| compound | system | theory | remark | calculated doping-induced band gap change between the host-like band edges [eV] |
|---|---|---|---|---|
| CdTe (F-43m) at a substitutional Br doping level of 2.3×10²⁰ cm⁻³ (Te-site dopant fraction x = 1.56%) | periodic doping, neutral charge state, lattice vectors held at pristine r2SCAN+rVV10 values, SOC off | TASK on r²SCAN geometries | the same calculation in HSE06 missed its lab check | -0.041 |
| InAs (F-43m) at a substitutional Sb doping level of 2.8×10²⁰ cm⁻³ (As-site dopant fraction x = 1.56%) | periodic doping, neutral charge state, lattice vectors held at pristine r2SCAN+rVV10 values, SOC off | LAK on r²SCAN geometries | the same calculation in HSE06 missed its lab check | -0.001 |
| 2H-phase MoS<sub>2</sub> (P63/mmc) with 1.56% Br-for-S substitution (dopant concentration 5.8×10²⁰ cm⁻³) | bulk layered crystal, periodic neutral dopants, undoped r2SCAN+rVV10 lattice, site symmetry m, no SOC | r²SCAN on r²SCAN+rVV10 geometries | not checked against measurements; another form is close in energy, and other methods may prefer it; other states lie between the host-like edges | -0.013 |
| Si-substituted InAlP<sub>2</sub> (P-4m2, 12.5% of the In sublattice, dopant concentration 1.4×10²¹ cm⁻³) | ordered alloy, periodically repeated neutral dopants, lattice constants fixed at the undoped r2SCAN values, no SOC | DFT-r2SCAN | the same calculation in HSE06 missed its lab check | -0.076 |
| GaAs (F-43m) at a substitutional Hg doping level of 6.9×10²⁰ cm⁻³ (Ga-site dopant fraction x = 3.12%) | periodic neutral impurities, r2SCAN lattice of the undoped host, spin-orbit coupling neglected | LAK on r²SCAN geometries | the same calculation in HSE06 missed its lab check | -0.137 |
| P6_3mc GaN with a substitutional In_Ga concentration of 6.1×10²⁰ cm⁻³ (1.39% of Ga sites) | periodic neutral impurities, r2SCAN lattice of the undoped host, spin-orbit coupling neglected | DFT-r2SCAN | the same calculation in HSE06 missed its lab check | -0.022 |
| substitutionally Cl-doped HfS<sub>2</sub> (P-3m1, 5.56% of S sites, 1.7×10²¹ cm⁻³) | bulk layered host at its undoped r2SCAN+rVV10 lattice constants, regularly spaced neutral dopants, without spin-orbit effects | r²SCAN on r²SCAN+rVV10 geometries | the same calculation in HSE06 missed its lab check | 0.124 |
| InN (P63mc) with Sn on 2.78% of the In sites (8.9×10²⁰ cm⁻³) | periodic array of neutral dopants, at the undoped r2SCAN lattice, no spin-orbit coupling | TASK on r²SCAN geometries | the same calculation in HSE06 missed its lab check | -0.073 |
| GaSb (F-43m) at a substitutional Sn doping level of 5.5×10²⁰ cm⁻³ (Sb-site dopant fraction x = 3.12%) | periodic doping, neutral charge state, lattice vectors held at pristine r2SCAN+rVV10 values, SOC off | DFT-r2SCAN | the same calculation in HSE06 missed its lab check | -0.021 |
| GaSb (F-43m) at a substitutional Te doping level of 5.5×10²⁰ cm⁻³ (Sb-site dopant fraction x = 3.12%) | periodic doping, neutral charge state, lattice vectors held at pristine r2SCAN+rVV10 values, SOC off | TASK on r²SCAN geometries | the same calculation in HSE06 missed its lab check | 0.000 |
| InSb (F-43m) with Te on 1.56% of the Sb sites (2.3×10²⁰ cm⁻³) | periodic array of neutral dopants, at the undoped r2SCAN+rVV10 lattice, no spin-orbit coupling | DFT-r2SCAN | the same calculation in HSE06 missed its lab check | -0.007 |
| 3C-SiC:Se (F-43m, [Se] = 1.5×10²¹ cm⁻³, 3.12% of C sites) | periodic neutral impurities, r2SCAN lattice of the undoped host, spin-orbit coupling neglected | TASK on r²SCAN geometries | the same calculation in HSE06 missed its lab check | -0.161 |
| F-doped InGaZnO<sub>4</sub> (R3m, 1% of O sites, 4.9×10²⁰ cm⁻³) | Ga and Zn in different layers, q = 0 dopant with periodic images, nearest neighbors 1 Ga and 3 Zn, r2SCAN lattice of the undoped host, site point group 3m, no SOC | DFT-r2SCAN | the same calculation in HSE06 missed its lab check; another form is close in energy, and other methods may prefer it | -0.006 |
| ZnSe (F-43m) with Al on 6.25% of the Zn sites (1.4×10²¹ cm⁻³) | periodic array of neutral dopants, at the undoped r2SCAN lattice, no spin-orbit coupling | DFT-r2SCAN | the same calculation in HSE06 missed its lab check | 0.019 |
| MgZnO<sub>2</sub> in space group Pmc2₁ with 3.12% Si substitution on the Zn sublattice, 6.6×10²⁰ cm⁻³ | ordered alloy, periodically repeated neutral dopants, lattice constants fixed at the undoped r2SCAN values, no SOC | TASK on r²SCAN geometries | the same calculation in HSE06 missed its lab check | -0.165 |
| rutile GeO<sub>2</sub>:F (P42/mnm) with F_O on 2.08% of O sites, 1.5×10²¹ cm⁻³ | periodic neutral impurities, r2SCAN lattice of the undoped host, spin-orbit coupling neglected | DFT-r2SCAN | the same calculation in HSE06 missed its lab check | -0.061 |
| In2O3 (Ia-3) with I on 1.04% of the O sites (4.8×10²⁰ cm⁻³) | periodic array of neutral dopants, at the undoped r2SCAN lattice, no spin-orbit coupling | TASK on r²SCAN geometries | the same calculation in HSE06 missed its lab check | -0.005 |
| InSb (F-43m) at a substitutional N doping level of 2.3×10²⁰ cm⁻³ (Sb-site dopant fraction x = 1.56%) | periodic doping, neutral charge state, lattice vectors held at pristine r2SCAN+rVV10 values, SOC off | DFT-r2SCAN | the same calculation in HSE06 missed its lab check; the doped cell's gap is inverted; the doped cell is a semimetal | -0.377 |